At the r²SCAN+rVV10 level, Mo2S2SeTe (P3m1, #156) (ε_biax = -2% in the (0001) plane) shows an electron band mass of 0.54 m0.
At the hybrid DFT (HSE06) level, BAl4AsSb4 (Imm2, #44) shows a calculated smallest valence-to-conduction band gap at the same k-point of 0.508 eV.
According to DFT (r2SCAN), Ti2RhNiAg2Al2 (P-4m2, #115) has a lattice parameter a of 4.376 Å, a unit-cell parameter c of 6.196 Å, a ρ_calc of 7.377 g/cc and a mean nearest-neighbour distance of 2.673 Å.
According to HSEsol, TiGa7 (Fm-3m, #225) has a volume per atom of 16 Å^3/atom.